Simulation summary

Within r2SCAN + SOC, Hg2 Rh1 in P4/mmm (relaxed using the r2SCAN functional) is found to have a product of bulk resistivity and electron mean free path for current along a, with constant mean free path of 14.9 ×10⁻¹⁶ Ω m², a ρλ along the c axis at constant λ of 18.1 ×10⁻¹⁶ Ω m² and a resistivity times electron mean free path (same λ for all states, from the directional mean of the conductivity) of 15.8 ×10⁻¹⁶ Ω m².
Within r2SCAN ΔSCF on HSE06 geometries, the mean line of the regular Si atoms inside the amorphous SiO2 in a stack of SiO₂/4H-SiC (polar faces) (remark: one small model of the interface; the frozen core made Si's shifts 12% too large in test molecules; includes this model's interface dipole) is found to have a Si 2p CLS vs. mean BE inside 4H-SiC of 2.57 eV.
The reaction SiH2Cl2(g) → SiH2Cl* + Cl* (dissociative adsorption; SiH2Cl goes to the C atom and Cl to the Si atom) at the two atoms of one dimer (bare Si and bare C) on otherwise H-covered Si(001)-2×1 (2.36 nm² cell) was studied in r2SCAN+rVV10, where its ZPE correction to the activation barrier, relative to the adsorbed state equals -0.01 eV, its ZPE(TS) − ZPE(separated reactants) equals 0.01 eV, its change in the pre-reaction adsorption energy on including ZPE equals 0.02 eV and its ZPE(product) − ZPE(separated reactants) equals 0.03 eV.
wurtzite AlN with Mg on 8.33% of the cation sites and Si on 8.33% of the cation sites ((0001) film at +1% biaxial strain, one quasi-random Al40Mg4Si4N48 cell) was studied in r2SCAN+rVV10 (remark: this method missed its lab check), where its thickness-mode electromechanical coupling coefficient kt² equals 9.2 %.
Ge on Se's site in gamma-InSe in R3m (on the 3a site with 3 In neighbours at a mean 2.65 Å) was studied in HSE (remark: a charge may not be stable), where its (−1/−2) CTL above the VBM equals 1.11 eV and its (−1/−2) CTL below the CBM equals 0.04 eV.
The F_O–As_Si center in α-quartz silica (charge -2, atom: As with 2 O at 1.83 Å and 1 Si at 2.50 Å, part of the defect) was studied in HSE06 ΔSCF on r2SCAN geometries (remark: such values missed their lab check), where its ΔEB(As 3d) relative to As_Si (q = +1) equals -6.28 eV.
An O atom (bonded to Mo, and to Si of the surface) of intact adsorbed MoOCl4 on bare NiSi(010), in the setting Pnma, whose b is the shortest axis (coverage 0.89 per nm²) was studied in PBEsol ΔSCF on r2SCAN+rVV10 geometries (remark: its lab check passed, but had no case like this; the thin slab distorts; the surface is metastable, as it has a lower form; at best metastable, as a reacted form is lower), where its O 1s binding energy (referenced to the Fermi level, calibrated to one measured line) equals 530.74 eV.
Within RPBE on r2SCAN+rVV10 geometries, one Re atom on free-standing pristine monolayer 1H-WSe2 (remark: not checked against measurements; a lower state that displaces an atom of the sheet isn't counted) is found to have a permeation barrier across the sheet, referenced to the lowest-energy site of 0.74 eV.
Within RPBE ΔSCF on r2SCAN+rVV10 geometries, a surface Al atom (bonded to 6 Ru and Al, and to F of the adsorbate; 0.1 Å above the adsorbate-free surface's top heavy atom) beside reacted WF6 (split into F4W (on Al and Ru) and 2 × F (on Al and Ru)) on pristine RuAl(110) (surface coverage 1.00 nm⁻²) (remark: its lab check passed, but had no case like this; other products may be lower) is found to have an Al 2p3/2 CLS relative to the substrate component of 0.80 eV.
Within r²SCAN, an O atom (neighbours Zn at 1.89 Å (which has 3 O), Zn at 2.01 Å (4 O), In at 2.11 Å (5 O), In at 2.27 Å (6 O); 2.7 Å from the defect) at an O vacancy (charge +1; the missing O was bonded to 2 In and 2 Zn; nearest metals Zn at 2.2 Å, In at 2.2 Å, In at 2.3 Å, Zn at 2.5 Å and Zn at 3.5 Å) in amorphous indium gallium zinc oxide with an atomic ratio of In:Ga:Zn = 2:1:1 (remark: a learned potential made the glass; it may ionize in a larger cell; this form is never the stable one in HSE06) is found to have a s-channel spin population in the atom's projector augmented-wave sphere of 0.006 electrons and a p-electron spin moment of the atom within its PAW sphere of 0.031 electrons.
Within CCSD(T)//ωB97X-D3(BJ), the gas-phase dissociation V(NH2)2 → V(NH2) + NH2 (remark: not checked against measurements) is found to have a bond strength (BDE, 0 K) of 3.91 eV.
the gas-phase dissociative ionization e⁻ + SnEtCl3 → SnEtCl2 + Cl⁺ + 2 e⁻ was studied in ωB97M-V//ωB97X-D3(BJ) (remark: not checked against measurements), where its 0 K thermochemical limit for the reaction equals 16.74 eV.
Within ωB97M-V//ωB97X-D3(BJ), the La(OH)⁻ + OH dissociation channel of gas-phase La(OH)₂⁻ (remark: not checked against measurements) is found to have a dissociation energy (T = 0 K) of 5.37 eV.
One Ar atom in B- and P-doped silica glass with B:P:Si = 3:2:14 (simulated as Si₂₈B₆P₄O₇₅) (lowest-energy site in one cell, centered 3.09 Å from the nearest atom of the pristine glass, shortest contact Ar–O 3.17 Å) was studied in rev-vdW-DF2 on r2SCAN+rVV10 geometries (remark: not checked against measurements; the glass is a bond-switching model), where its dissolution energy (referenced to the free gas, negative if favorable) equals -0.23 eV.
Within ωB97M-V//ωB97X-D3(BJ), gaseous Mo(CO)2 (name: dicarbonylmolybdenum) (remark: a ground state's spin is unsure) is found to have an energy of the relaxed cation relative to the cation at the neutral geometry of -0.61 eV and a ΔE_relax (anion, neutral geometry → anion geometry) of -0.11 eV.
the gas-phase dissociative ionization e⁻ + ZnMe(OSiMe3) → Zn(OSiMe3) + CH3⁺ + 2 e⁻ was studied in PBE0-D3(BJ)//ωB97X-D3(BJ) (remark: not checked against measurements), where its 0 K thermochemical limit for the reaction equals 13.17 eV.
the surface reaction CH₃CHNCH₃_ads → CH₃CNCH₃_ads + H_ads on NiAl(110), Al/Ni termination was studied in r2SCAN+rVV10//rev-vdW-DF2 (remark: the same calculation in rev-vdW-DF2 missed its lab check), where its activation barrier relative to the adsorbed reactant equals 0.28 eV and its transition-state energy relative to the gas-phase reactant equals -0.81 eV.
the gas-phase dissociative electron attachment e⁻ + Ru(chd)(CO) → Ru(chd)⁻ + CO (chd: 1,3-cyclohexadiene) was studied in B2GP-PLYP-D3(BJ)//ωB97X-D3(BJ) (remark: not checked against measurements), where its 0 K thermochemical limit for the reaction equals 2.14 eV.
the reaction TiI4(g) + 6 SiH2I2(g) → TiSi2(s) + 4 SiI4(g) + 6 H2(g) was studied in RPBE//rev-vdW-DF2 (remark: this method missed its lab check, putting depositions too far uphill), where its reaction energy (electronic) equals 0.87 eV, its ΔrG at 200 °C, pi = 1 bar for every gas equals -0.12 eV, its ΔrG at 300 °C, pi = 1 bar for every gas equals -0.29 eV and its ΔrG at 400 °C, pi = 1 bar for every gas equals -0.48 eV.
Within r2SCAN+rVV10, a surface N atom (bonded to 3 Si; 3.2 Å below the surface's top heavy atom; one of 12 alike) of β-Si3N4(0001) with 6.0 Cl and 6.0 NH per nm² is found to have a nitrogen–silicon bond length of 1.73 Å.
Within HSE06 (partly with r2SCAN force constants) + T-matrix and Boltzmann transport, an erbium substitutional on indium in ZnInGaO$_4$ in R3m, rhombohedral (ordered model, neutral, 1e20 defects/cm³, averaged over directions) (remark: the same calculation in r2SCAN missed its lab check; the real, disordered material conducts heat much less well) is found to have a lattice thermal conductivity at room temperature with defect scattering from the mass difference only of 24.1 W m⁻¹ K⁻¹ and a κL (300 K, defect IFC perturbation only) of 24.6 W m⁻¹ K⁻¹.
heavily nitrogen-doped 3C-SiC (F-43m) with 1.56% carbon-site substitution (7.6×10²⁰ cm⁻³) (neutral dopants arranged periodically, fixed undoped r2SCAN cell, without spin-orbit interaction) was studied in HSE06 on r2SCAN geometries (remark: not checked against measurements), where its electron Fermi energy referenced to the conduction band edge equals 0.426 eV.
Within HSE06 (partly with r2SCAN force constants) + T-matrix and Boltzmann transport, a vacancy on O's site in beta-Ga2O3 in C2/m (threefold (two tetrahedral Ga neighbors) O site, neutral, 1e20 defects/cm³, 300 K, relaxation-time approximation) (remark: the same calculation in r2SCAN missed its lab check; a lower structure may have been missed; this charge state may not be the stable one) is found to have a 50% accumulation frequency of the lattice thermal conductivity of 2.1 THz and a phonon mean free path at 50% cumulative thermal conductivity of 75 nm.
Within transition-state theory on PBE0-D3(BJ), the gas-phase reaction SiH2(NHtBu)2 + H2O → SiH(NHtBu)2(OH) + H2 (remark: not checked against measurements; the barrier from the reactants' complex may be much higher) is found to have a log10(k_obs/s⁻¹) under pseudo-first-order conditions, 100 Pa co-reactant, 200 °C of -10.7, a log10(k_obs/s⁻¹) under pseudo-first-order conditions, 100 Pa co-reactant, 300 °C of -8.5 and a log10(k_obs/s⁻¹) under pseudo-first-order conditions, 100 Pa co-reactant, 400 °C of -7.0.
the reaction Mo(NH2)I* → MoI* + NH2* on Mo/N-terminated β-Mo2N(001) was studied in harmonic transition-state theory on optB88-vdW//rev-vdW-DF2 (remark: the same calculation in rev-vdW-DF2 missed its lab check on barriers; the program warned about an electronic state), where its log₁₀ of the forward rate constant kf (s⁻¹) at 200 °C equals 1.1, its log₁₀ of the forward rate constant kf (s⁻¹) at 300 °C equals 3.2 and its log₁₀ of the forward rate constant kf (s⁻¹) at 400 °C equals 4.7.
Within rev-vdW-DF2, oxygen replacing one molybdenum atom 4.6 Å below the tetragonal MoSi₂(110) surface terminated by molybdenum and silicon (O shifts off the site during geometry optimization) is found to have a vertical offset of O above the highest atoms of the clean substrate of -4.82 Å, an off-site displacement of O of 1.28 Å, a nearest-neighbor O–Si distance of 1.72 Å, an O Bader charge of -1.66 e and a largest shift in a host atom's position of 0.28 Å.
the gas-phase DEA reaction SiH₃F + e⁻ → SiH₂F + H⁻ was studied in PBE0-D3(BJ)//ωB97X-D3(BJ) (remark: not checked against measurements), where its 0 K thermochemical limit for the reaction equals 3.20 eV.
the Σ3 (111)[1-10] symmetric tilt grain boundary in fcc Ir (pulled along its normal at 0 K with the lateral lattice held, 12-site bicrystal 2.7 Å across at its narrowest with boundaries 13 Å apart) was studied in GGA-PBEsol (remark: not checked against measurements), where its change in the ideal tensile strength from the perfect crystal's (that being pulled the same way in its smallest cell) equals -10.4 %.
Within rev-vdW-DF2, the reaction Al(N(CH3)2)I* → Al(N(CH3)2)* + I* on Al-terminated θ-CuAl2(001) (remark: this method puts whole depositions too far uphill) is found to have a reaction energy with each species adsorbed separately of 0.41 eV.
Within r2SCAN+rVV10, the band of the skeletal bend at N bonded to two C, Hf and Ru (mixed with the rock of CH3 bonded to N; the higher in wavenumber of 2 such; 2 modes per cell) at the reacting site after the step Hf(NMe2)4 → Hf(NMe2)3* + NMe2* on bare Ru(0001) (1.0 nm² cell) (remark: such values missed their lab check in r2SCAN+rVV10; the product may have lower forms) is found to have an ω_harm (intensity-weighted mean) of 519 cm^-1 and a harmonic vibrational frequency upon H-to-D isotopic substitution of 454 cm^-1.
Within r2SCAN + T-matrix, Sb on Si's site in zinc-blende GeSi in F-43m (ordered model, charge +1) (remark: not checked against measurements; the real, disordered material conducts heat much less well) is found to have a frequency of resonant phonon scattering of 2.3 THz.
Within ωB97X-D3(BJ), gaseous StBu (name: tert-butanethiyl radical) is found to have a R_C–H of 1.101 Å, a C-C bond length (min.) of 1.533 Å, a d_max(C–C bond) of 1.539 Å and a R_C–S of 1.813 Å.